Calculations on Cu3Rh (space group Pmm2) with DFT (r2SCAN) yield a formation energy per atom of 0.05 eV/atom.
With r2SCAN+rVV10, we obtain for MoSnS2Se2 (space group P-6m2) a formation energy per atom of -0.48 eV/atom.
With hybrid DFT (HSE06), we obtain for Ni3Mo (space group R-3m) (remark: doubtful: the cell isn't fully relaxed) a formation energy per atom of 0.17 eV/atom.
Calculations on GaZn2Rh (space group P4/mmm) with DFT (PBEsol) yield a formation energy per atom of -0.32 eV/atom.
With DFT (PBEsol), we obtain for Hf3SrBaS8 (space group Cm) a formation energy per atom of -1.79 eV/atom.
With DFT (PBEsol), we obtain for AlAg2YGd2 (space group I4mm) a formation energy per atom of -0.36 eV/atom.
With DFT (PBEsol), we obtain for Ag7Pd (space group Fm-3m) a formation energy per atom of -0.03 eV/atom.
Calculations on PbZrSr2O6 (space group P21/c) with mBEEF (remark: doubtful: it includes the strain energy of another functional's geometry) yield a formation energy per atom of -2.77 eV/atom.